First-principles data

Calculations on Ga8Ge2As8H9Cl8F [P3m1] with r²SCAN+rVV10 yield a calculated density of 3.55 g/cc, a decomposition energy ΔEd (compound minus competing phases) of 49 meV per atom and a cohesive energy Ec of 3.06 eV atom⁻¹.
Calculations on monoclinic RbGa₃S₅ [#14] with r²SCAN+rVV10 yield a calculated density of 3.35 g/cc, a decomposition energy ΔEd (compound minus competing phases) of -12 meV per atom and a cohesive energy Ec of 3.84 eV atom⁻¹.
With r²SCAN+rVV10, we obtain for cubic Na₂PdSn [#216] a calculated density of 5.70 g/cc, a decomposition energy ΔEd (compound minus competing phases) of 94 meV per atom, a cohesive energy Ec of 2.79 eV atom⁻¹ and a density of states at the Fermi level of 0.43 per eV per atom.
Calculations on rhombohedral PuWO₆ [#148] with r²SCAN+U yield a calculated density of 7.53 g/cc and a decomposition energy ΔEd (compound minus competing phases) of 145 meV per atom.